{"compound": "rock-salt YbS", "space_group": "Fm-3m", "method": "PBEsol, quasi-harmonic to first order", "direction-averaged linear CTE at 300 K from PBEsol [10⁻⁶/K]": 13.5, "DFT-PBEsol average linear TEC in the range 300–1000 K [10⁻⁶/K]": 14.2, "PBEsol Grüneisen parameter γ at 300 K": 1.48, "(∂P/∂T)_V at 300 K from PBEsol [MPa/K]": 2.84}
{"compound": "strontium metatantalate", "space_group": "P-31m", "method": "r²SCAN+rVV10", "ΔEf [eV/atom]": -3.3}
{"compound": "GaAl2AsSe3", "space_group": "Cm", "method": "r²SCAN+rVV10 with independent particles and HSE06's gap, at long wavelengths", "zero-frequency birefringence at the independent-particle level": 0.025, "n(0) (IPA)": 2.57}
{"compound": "Pd2SnTe6", "space_group": "P-3m1", "method": "r²SCAN, for the best-conducting or the mean polarisation", "first plasmon energy Ep (best-conducting or mean polarisation) [eV]": 17.55}
{"compound": "MgSnO3", "space_group": "Pna21", "method": "DFT-r2SCAN", "total magnetic moment per atom [μ_B/atom]": 0.0}
{"compound": "PdPt2In6", "space_group": "P-3m1", "method": "r²SCAN, from the optical spectrum", "intraband plasma energy ħω_p [eV]": 7.58}
{"compound": "Ca2Pd", "space_group": "I4/mmm", "method": "r²SCAN+rVV10", "density [g/cc]": 3.70, "ΔE vs. competing phases [meV/atom]": 60, "cohesion energy [eV/atom]": 3.41, "DOS at EF [per eV per atom]": 0.51}
{"compound": "RbSc3Te5", "space_group": "C2/m", "system": "no spin", "method": "r²SCAN+rVV10", "average volume per atom [Å³/atom]": 32}
{"compound": "layered LiFeO2", "space_group": "R-3m", "method": "a learned potential, at 300 K with vibrations, on a structure that the potential relaxed and DFT didn't", "vibrationally corrected equilibrium volume at 300 K (machine learning interatomic potential) [Å³/atom]": 9.12}
{"compound": "ThCoAl", "space_group": "C2/m", "method": "DFT-r2SCAN", "total magnetic moment per atom [μ_B/atom]": 0.0}
{"compound": "niobium pentoxide", "space_group": "Pbam", "method": "HSE06, of the electrons alone, at long wavelengths", "birefringence δ": 0.388, "refractive index n": 2.371, "measured": "Nb2O5 (B, C2/c): refractive index 2.64 (at 632.8 nm)"}
{"compound": "Ba2PdTe", "space_group": "R-3m", "method": "derived from perturbation theory for the dielectric response (r²SCAN)", "greatest of the three principal refractive indices": 2.97, "average Born effective charge of Pd [e]": -1.75}